Simulation summary

When the reaction I* + H* → HI(g) (recombinative desorption) at the two atoms of one dimer (Ge-I and Ge-H) on otherwise uncovered silicon (001) surface with 2×1 periodicity (2.36 nm² simulation cell) is calculated with r2SCAN+rVV10, the d(I–H) at the TS (bond formed) is 1.65 Å, the R(Ge-H) in the transition-state geometry, bond broken is 2.75 Å, the R(Ge-I) in the transition-state geometry, bond broken is 2.91 Å and the minimum possible magnitude of the imaginary frequency at the saddle point is 50 1/cm.